Computed values

According to GGA-PBEsol, the (110) surface of Pt2Ni3 (I4/mmm) (3.8 Å film) has an E_surf of 2.4 J m⁻².